gaseous Ni(CO)3(PH3), name: tricarbonyl(phosphine)nickel by binary-encounter-Bethe (BEB) theory on Hartree-Fock orbitals with an ωB97M-V threshold (remark: not checked against measurements; its ionization threshold is unsure; Hartree-Fock's electronic state may differ from DFT's) → electron-impact total ionization cross section (TICS) at 8 eV 0.0124 Å², electron-impact total ionization cross section (TICS) at 10 eV 0.195 Å², electron-impact total ionization cross section (TICS) at 12 eV 0.527 Å², electron-impact total ionization cross section (TICS) at 15 eV 1.17 Å², electron-impact total ionization cross section (TICS) at 20 eV 3.30 Å², electron-impact total ionization cross section (TICS) at 30 eV 7.80 Å²
Na-Ga co-doped wurtzite ZnO with 8.33% Na and 8.33% Ga on the cation sites, stress-free, one quasi-random Zn40Na4Ga4O48 cell, single domain by r²SCAN+rVV10 (remark: not checked against measurements) → e33 1.35 C/m², e31 -0.60 C/m², e15 -0.49 C/m², thin-film piezoelectric stress constant e31,f (clamped) -1.36 C/m²
Ga-Zn-O in the amorphous phase (Ga:Zn at. ratio 1:2), O atom (bonded to 1 Ga and 3 Zn; to 1 Ga and 2 Zn without the defect; 3.13 Å from the defect) at an O vacancy (charge 0; the missing O was bonded to 2 Ga and 2 Zn; nearest metals Ga at 1.6 Å, Ga at 1.7 Å, Zn at 2.6 Å, Zn at 2.8 Å and Zn at 3.3 Å) by LAK on r²SCAN geometries (remark: such values missed their lab check; a learned potential made the glass; includes a lasting rearrangement of the glass) → NQCC C_Q for ¹⁷O -1.87 MHz
pristine surface of amorphous InGaZnO4, O atom (in C6H15O3Si; bonded to C and Si; one of 2 alike) of reacted Si(OEt)4 (split into C6H15O3Si (on O and Zn) and C2H5O (on Zn)), coverage 0.86 per nm² by r²SCAN on r²SCAN+rVV10 geometries (remark: one small patch, and a learned potential made the glass; other products may be lower) → ground-state partial charge on O from Bader analysis -1.40 e, net Bader charge of the core-ionized oxygen atom, core-hole charge included -0.78 e, core-hole-induced increase in the adsorbate's Bader electron count (overestimates CT) 0.13, range (max − min) of O 1s shifts over like atoms in the initial-state approximation 0.22 eV
gas-phase ion-pair formation e⁻ + SiEt3Cl → SiEt3⁺ + Cl⁻ + e⁻ by B2GP-PLYP-D3(BJ)//ωB97X-D3(BJ) (remark: not checked against measurements) → thermodynamic threshold energy at 0 K 7.47 eV
wurtzite ZnO (P63mc), C on Zn's site, charge +2, C relaxed off the site, no free-carrier scattering, 1e20 defects/cm³, averaged over directions by r²SCAN + T-matrix and Boltzmann transport (remark: this method missed its lab check on dopants that give free carriers; the defect's scattering is probably a little low; rough, as an atom is too loosely held to be harmonic) → lattice thermal conductivity at 300 K with a boundary scattering length of 20 nm 7.11 W m-1 K-1, lattice thermal conductivity at 300 K with a boundary scattering length of 100 nm 10.1 W m-1 K-1, lattice thermal conductivity at 300 K with a boundary scattering length of 1000 nm 12.5 W m-1 K-1
clean (110) facet of Mo, Mo(CO)6 adsorbed on a full inhibitor layer of methanesulfonic acid (bound by MeSO3H → CH3SO3* + ½ H2; 5.9 per nm²), 1.54 nm² cell, gas at 10 Pa by transition-state theory on rev-vdW-DF2//r²SCAN+rVV10 (remark: not checked against measurements; with estimated vibrations) → common logarithm of the fraction of sites occupied by the intact molecule at equilibrium at 250 °C, disregarding reactions -9.6
amorphous Si3N4 film surface with NH2 and NH site densities of 4.3 and 4.3 nm⁻², respectively, MoO2Cl2 adsorbed on a full inhibitor layer of benzenethiol (bound by PhSH + NH2* → C6H5S* + NH3; 3.4 per nm²), less one molecule per cell,, 1.16 nm² cell, gas at 10 Pa by transition-state theory on rev-vdW-DF2//r²SCAN+rVV10 (remark: not checked against measurements; one patch of a glass that a learned potential made; the slab has a lower form; with estimated vibrations) → common logarithm of the fraction of sites occupied by the intact molecule at equilibrium at 400 °C, disregarding reactions -6.4
aqueous-phase Si–N bond cleavage by H2O, aided by F⁻, in the SiN_x model cluster Si(NH2)3-N(SiH3)2, 3 further explicit waters, etchant at 1 mol/L, associative path by PBE0-D3(BJ)/SMD//B3LYP-D4 (remark: this method missed its lab check; the change with temperature is unreliable; ωB97M-V's Si-N barriers are far below those from measured etch rates) → common logarithm of the transition-state theory (TST) rate per bond per second in 1 molar etchant at 80 °C -1.6
RhF6 + HI → RhF5I + HF (gas-phase protonolysis) by PBE0-D3(BJ)//ωB97X-D3(BJ) (remark: the same calculation in ωB97M-V missed its lab check on transition metals' reaction enthalpies; spin-contaminated; a ground state's spin is unsure) → ΔHr(T = 298 K) -152.7 kJ/mol
the gas-phase dissociation C2F6⁻ (much stretched) → CF3⁻ + CF3, parent molecule: hexafluoroethane by ωB97M-V//ωB97X-D3(BJ) (remark: not checked against measurements; the ion is at best metastable) → dissociation energy D_0 1.44 eV
gas-phase dissociation pyridine⁺ → C5H4N (SMILES [c]1ccncc1) + H⁺ by ωB97M-V//ωB97X-D3(BJ) (remark: not checked against measurements) → dissociation energy D_0 9.13 eV